- gaseous RhHCl, name: chlorohydridorhodium: binary-encounter-Bethe (BEB) theory on Hartree-Fock orbitals with an ωB97M-V threshold (remark: not checked against measurements; Hartree-Fock's electronic state may differ from DFT's) total electron-impact ionization cross section Q_ion(10 eV) 0.0756 Å², total electron-impact ionization cross section Q_ion(12 eV) 0.565 Å², total electron-impact ionization cross section Q_ion(15 eV) 1.80 Å², total electron-impact ionization cross section Q_ion(20 eV) 4.03 Å², total electron-impact ionization cross section Q_ion(30 eV) 6.77 Å², total electron-impact ionization cross section Q_ion(50 eV) 8.88 Å²